With r²SCAN, we obtain for Be_Ga–Ca_Ga in monoclinic gallium sesquioxide (0 charge state, on two gallium sites, the first with 4 oxygen neighbors at 1.84–1.87 Å, the second with 6 at 1.94–2.08 Å) a Bader partial charge q on one gallium atom lying 4.3 Å from the defect center of 1.95 e and a Bader partial charge q on one oxygen atom lying 4.7 Å from the defect center of -1.30 e. Calculations on the reaction O-W(NtBu)2(NMe2)* + H → O-W(NtBu)2(NMeCH2)* + H2 (hydrogen abstraction by a radical; following O-H* + W(NtBu)2(NMe2)2 → O-W(NtBu)2(NMe2)* + HNMe2; the grafted W is bonded to one O of the surface) on α-cristobalite SiO2(101) surface with 4.9 single silanol groups/nm² (1.63 nm² surface cell) with transition-state theory on HSE06-D3(BJ)//r2SCAN+rVV10 (remark: not checked against measurements) yield a log10(r/s⁻¹) per free site from the gas at 1 Torr and 100 °C of 5.0, a log10(r/s⁻¹) per free site from the gas at 1 Torr and 200 °C of 5.1, a log10(r/s⁻¹) per free site from the gas at 1 Torr and 300 °C of 5.2 and a log10(r/s⁻¹) per free site from the gas at 1 Torr and 400 °C of 5.3.